| compound | system | method | remark | result |
|---|---|---|---|---|
| reaction iPr-amd* → CH3CH(CH3)NC(CH2)NCH(CH3)CH3* + H* on Si-terminated NiSi2(111) | iPr-amd: N,N'-diisopropylacetamidinate | r2SCAN+rVV10//rev-vdW-DF2 | not checked against measurements | reaction energy (each species adsorbed separately) -0.20 eV |
| clean (110) facet of Mo | reaction Ru(tmm)(CO)3 → C7H5O3Ru* + H* (by C-H scission; Ru(tmm)(CO)3 = tricarbonyl(trimethylenemethane)ruthenium) at a full inhibitor layer of ethanol (bound by EtOH → C2H5O* + ½ H2; 5.9 per nm²), simulation cell cross-section 1.54 nm² | r2SCAN+rVV10 | not checked against measurements; the inhibitors move aside, over an unknown barrier | reaction energy (from the separated reactants to the adsorbed products) -0.72 eV |
| (110)-oriented Si with an otherwise H-saturated surface | reaction SiH2CH3* + H* → SiH2* + CH4(g) (elimination from an adsorbed fragment; the group's CH3 leaves with the other site's H) at two bonded surface atoms (Ge-SiH2CH3 and Ge-H), slab area 1.25 nm² per cell | rev-vdW-DF2//r2SCAN+rVV10 | not checked against measurements; the path's product lies well above the lowest | reaction energy (to the separated products) 1.47 eV; reaction energy (to the adsorbed products, before desorption) 1.35 eV; desorption energy of the gaseous product 0.13 eV |
| Si(110) with one F on each top Si atom | etch step (*Si)(*SiF)2SiF + F(g) → (*SiF)2SiF2 + *Si• (F• breaking the Si-Si back bond), 1.25 nm^2 surface supercell | r2SCAN+rVV10 | not checked against measurements | reaction energy (from the separated reactants to the product) -3.58 eV |
| OH/H-terminated GaN(10-10) (one OH per surface Ga, one H per surface N) | etch step *Ga + *OH + HCl(g) → *Ga-Cl + H2O(g) (HCl turning OH into H2O), supercell cross-section 0.99 nm² | RPBE//r2SCAN+rVV10 | not checked against measurements | reaction energy (from the separated reactants to the separated products) -0.45 eV; reaction energy (from the separated reactants to the adsorbed products, before desorption) -0.58 eV; desorption energy of the gaseous product 0.13 eV |
| a-SiO₂ with a surface OH coverage of 4.1 per nm² | reaction [C2HN3]H* + RuO4 → [C2HN3]ORuO2(OH)* at a full inhibitor layer of 1,2,4-triazole (bound by triazole + OH* → C2H2N3* + H2O; 3.4 per nm²), less one molecule per cell,, simulation cell cross-section 1.45 nm² | r2SCAN+rVV10 | not checked against measurements; one patch of a glass that a learned potential made; the slab has a lower form | reaction energy (from the separated reactants to the adsorbed products) -1.83 eV |
| amorphous HfSiO4 | reaction Si-O + H2 → Si-H + H-O of one molecule with one Si-O bond, lowest found in a search over such bonds | r2SCAN+rVV10 | this method missed its lab check on reaction energies; a learned potential made the glass; the search is unsure in glasses with a metal; the attacked bond doesn't fully break | reaction energy (from the free gas and the empty glass, negative if favourable) 0.20 eV |
| dissociation of adsorbed HCl into Cl* and H* on Rh(111) at a Cl precoverage of 7.0 nm⁻² | cell cross-section 1.01 nm^2 | optB88-vdW//rev-vdW-DF2 | not checked against measurements | reaction energy (each species adsorbed separately) -0.23 eV |
| unpassivated Ru(0001) surface | reaction MoCl5 → MoCl4* + Cl* (dissociative adsorption), periodic surface cell, 1.01 nm² | r2SCAN+rVV10 | not checked against measurements; other bonds change too | reaction energy (from the separated reactants to the product) -6.46 eV |
| H-covered Ge(001)-2×1 | reaction H* + H* → H2(g) (recombinative desorption) at the two atoms of one dimer (Ge-H and Sn-H), periodic surface cell, 2.56 nm² | HSE06-D3(BJ)//r2SCAN+rVV10 with a ωB97M-V cluster correction | not checked against measurements; the surface rearranged as it relaxed | reaction energy (to the separated products) 1.17 eV; reaction energy (to the adsorbed products, before desorption) 1.07 eV; desorption energy of the gaseous product 0.10 eV |
| pristine NiAl(110) | reaction Hf(NMe2)4 → Hf(NMe2)3* + NMe2* (Hf(NMe2)4 = tetrakis(dimethylamido)hafnium), simulation cell cross-section 0.92 nm² | rev-vdW-DF2//r2SCAN+rVV10 | not checked against measurements | reaction energy (from the separated reactants to the adsorbed products) -1.43 eV |
| the reaction COH* → OH* + C* on Ni(111) | - | RPBE//rev-vdW-DF2 | not checked against measurements | reaction energy (each species adsorbed separately) 0.69 eV |
| amorphous Si₃N₄ with 4.3×10¹⁴ cm⁻² NH₂ and 4.3×10¹⁴ cm⁻² NH | reaction SiMe3(NHSiMe3) → hmds* + H* (by N-H scission, opening one of the surface's Si-N bonds; SiMe3(NHSiMe3) = hexamethyldisilazane), simulation cell cross-section 1.16 nm² | r2SCAN+rVV10 | not checked against measurements; its edge-sharing tetrahedra may be unusually reactive; one patch of a glass that a learned potential made; the slab has a lower form | reaction energy (from the separated reactants to the adsorbed products, with the surface annealed) -0.07 eV |
| clean (110) facet of W | reaction Ru(tmm)(CO)3 → C7H5O3Ru* + H* (by C-H scission; Ru(tmm)(CO)3 = tricarbonyl(trimethylenemethane)ruthenium) at a full inhibitor layer of butylphosphonic acid (bound by BuPO3H2 → PC4H10O3* + ½ H2; 5.4 per nm²), less one molecule per cell,, simulation cell cross-section 1.48 nm² | rev-vdW-DF2//r2SCAN+rVV10 | not checked against measurements; the reference layer relaxed to a lower form | reaction energy (from the separated reactants to the adsorbed products) 1.57 eV |
| reaction Ni(dmap)* → Ni(CH3N(CH2)CH2CH(CH3)O)* + H* on Ni-terminated δ-Ni2Si(100) (axes b < a < c) | dmap: 1-dimethylamino-2-propoxide | RPBE//rev-vdW-DF2 | this method puts whole depositions too far uphill | reaction energy (each species adsorbed separately) 0.79 eV |
| clean (111) facet of Cu | reaction [C2H5O]* + Hf(NMe2)4 → NMe2* + [C2H5O]Hf(NMe2)3 (Hf(NMe2)4 = tetrakis(dimethylamido)hafnium) at a full inhibitor layer of ethanol (bound by EtOH → C2H5O* + ½ H2; 4.7 per nm²), less one molecule per cell,, simulation cell cross-section 1.48 nm² | optB88-vdW//r2SCAN+rVV10 | not checked against measurements | reaction energy (from the separated reactants to the separated products) -0.29 eV |
| Cl loss from adsorbed Mo(NH)Cl to give Mo(NH)* and Cl* on β-Mo₂N(001) with Mo/N termination | - | optB88-vdW//rev-vdW-DF2 | this method puts whole depositions too far uphill; the program warned about an electronic state | reaction energy (each species adsorbed separately) 0.87 eV |
| the reaction Ta(N(CH3)2)3(NH2)* + H* → Ta(N(CH3)2)2(NH2)* + HN(CH3)2* on N-terminated ε-TaN(10-11) | - | r2SCAN+rVV10//rev-vdW-DF2 | this method puts whole depositions too far uphill | reaction energy (each species adsorbed separately) 0.49 eV |
| a-HfO₂ with a surface OH coverage of 6.7 per nm² | reaction HfCp(OMe)3 → Hf(C5H5)(OMe)2* + OMe* (HfCp(OMe)3 = (cyclopentadienyl)trimethoxohafnium), simulation cell cross-section 1.19 nm² | rev-vdW-DF2//r2SCAN+rVV10 | not checked against measurements; one patch of a glass that a learned potential made | reaction energy (from the separated reactants to the adsorbed products) -1.88 eV |
| Ir(111) with 1.0×10¹⁴ Cl/cm² on its terrace | etch step *Ir + *Cl → IrCl(g) (the Ir is an adatom, and takes Cl from the terrace), 1.02 nm^2 surface supercell | rev-vdW-DF2//r2SCAN+rVV10 | not checked against measurements; its electronic state is in doubt | reaction energy (to the adsorbed products, before desorption) -0.41 eV; reaction energy (to the adsorbed product in its lowest form found) -1.07 eV |
| the reaction Al(C2H5)2(Cp)* → Al(C2H5)2* + (Cp)* on Al/Co-terminated CoAl(110) | - | rev-vdW-DF2 | this method puts whole depositions too far uphill | reaction energy (each species adsorbed separately) 0.27 eV |
| a-Ta₂O₅ with a surface OH coverage of 4.7 per nm² | reaction Ru(EtCp)2 → Ru(EtCp)* + EtCp* (Ru(EtCp)2 = bis(ethylcyclopentadienyl)ruthenium), simulation cell cross-section 1.27 nm² | optB88-vdW//r2SCAN+rVV10 | not checked against measurements; one patch of a glass that a learned potential made; the slab has a lower form | reaction energy (from the separated reactants to the adsorbed products) 0.82 eV |
| a-Al₂O₃ with a surface OH coverage of 7.2 per nm² | reaction MoCl5 → MoCl4* + Cl* at a full inhibitor layer of iodoethane (bound by EtI + H* → C2H5* + HI; 4.5 per nm²), less one molecule per cell,, simulation cell cross-section 1.11 nm² | r2SCAN+rVV10 | not checked against measurements; a product has no bond to the surface, and might desorb; a surface atom is drawn up, over an unknown barrier; one patch of a glass that a learned potential made; other bonds change too; the slab has a lower form | reaction energy (from the separated reactants to the adsorbed products) -1.97 eV |
| CH₃C(CH₂)N(ads) → CH₃CN(ads) + CH₂(ads) on mixed-terminated (Ni/Si) NiSi(111) | - | optB88-vdW//rev-vdW-DF2 | not checked against measurements | reaction energy (each species adsorbed separately) 0.11 eV |